Formula, Symmetry, Case, Theory, Remark, Result
KVS2O8, R-3, "neutral S interstitial, 36-atom cell", SOGGA, -, total spin moment m_s of the cell 6 μB; maximum spin magnetic moment on a single atom 1.884 μB
Sr3Sc2O5Te, P4/mmm, "P substituting for O (4-fold site), 10% P", r2SCAN+SOC, -, total spin moment m_s of the cell 0.990 μB; maximum spin magnetic moment on a single atom 0.320 μB; highest atom-resolved orbital moment m_L in absolute value 0.003 μB
Cd3ZnS4, #6, "neutral Cd vacancy (site 2 of 6), 32-atom supercell", DFT-r2SCAN, "doubtful: the moment doesn't fit the electron count, so bands are partly filled on this k-mesh", total spin moment m_s of the cell 1.515 μB; maximum spin magnetic moment on a single atom 0.260 μB
Sc4AgCu, P4/mmm, "Cd substituting for Cu, 1 in 4", GAM, doubtful, total spin moment m_s of the cell 0.013 μB